When HfO2:(Al,H) in the polar Pca2₁ phase, 3.12% cation-site Al and 1.56% anion-site H (no applied stress, Hf31AlO63H quasirandom supercell (one configuration), homogeneous reversal via polar-spacer layer interchange) is calculated with LDA (remark: the same calculation in r2SCAN+rVV10 missed its lab check; another path to the same state is lower; real films switch at far lower fields), the Ec,int from the path's maximum slope, forward direction is 21.6 MV/cm and the backward intrinsic coercive field (maximum-slope estimate from the switching path) is 18.8 MV/cm.
We ran r2SCAN+rVV10 on N in an interstitial position in GaAlSb2 (space group P-4m2, tetragonal) (alloy with ordered site occupancies) and found that its nearest-neighbour N–Al distance, charge state 0 is 1.82 Å and its nearest-neighbour N–Al distance, charge state -1 is 1.80 Å.
When an O atom (bonded to 3 In and 1 Zn; 2.81 Å from the defect) at an O vacancy (charge 0; the missing O was bonded to 2 In, 1 Ga and 1 Zn; nearest metals Ga at 1.4 Å, In at 2.0 Å, In at 2.2 Å, Zn at 2.6 Å and Ga at 3.2 Å) in amorphous In-Ga-Zn oxide (In:Ga:Zn = 3:1:1) is calculated with LAK on r2SCAN geometries (remark: such values missed their lab check; a learned potential made the glass; it may ionize in a larger cell), the ¹⁷O quadrupolar coupling constant C_Q is -2.22 MHz.
We ran HSE06 on r2SCAN geometries on Ga interstitial in a-WO3 (charge state +3, averaged over cells) (remark: not checked against measurements; a learned potential made the glass; a saddle is unconfirmed; a lower path may be missing) and found that its energy barrier to migrate 10 Å from the most stable site is 2.46 eV.